Calculated properties

Formula, Symmetry, System, Functional, Result
Ca3Ga3Al2, Cmcm, -, r2SCAN meta-GGA, bulk modulus B0 52 GPa
Bi2In2Te5, P-3m1, -, vdW-DF-cx, calculated density 7.42 g/cm3; decomposition energy ΔEd (compound minus competing phases) 7 meV/atom; D(EF) 0.31 per eV per atom
In2VTe4, P-3m1, -, r2SCAN+rVV10, sliding energy barrier 1.57 meV/Å²; energy barrier for interlayer sliding at the more resistant gap if two exist 1.57 meV/Å²
SrP2, "P2_1/c, No. 14", (10-1) slab, r2SCAN meta-GGA, surface energy γ 0.71 J m⁻²
KCu3ZnAs2, P2/m, -, r2SCAN meta-GGA, formation energy -0.24 eV per atom
HfSe2S, "P2_1/m, No. 11", -, G0W0 with spin-orbit coupling, theoretical Eg 1.36 eV
Al6Ge5, "R-3c, No. 167", -, r2SCAN meta-GGA, formation energy 0.05 eV per atom
NbPt, Pmma, (001) surface, r2SCAN meta-GGA, surface energy γ 2.11 J m⁻²
ZnCd2Se3, "Imm2, No. 44", -, HSE06 hybrid DFT, net magnetization 0.00 μB/atom
Ta3V7Si6, Cm, (110) surface, r2SCAN meta-GGA, surface energy γ 2.45 J m⁻²
CuSr2N2, "I4/mmm, No. 139", (211) slab, r2SCAN meta-GGA, surface energy γ 0.82 J m⁻²
PrAl2Si2, P-3m1, (10-13) surface, r2SCAN meta-GGA, surface energy γ 0.92 J m⁻²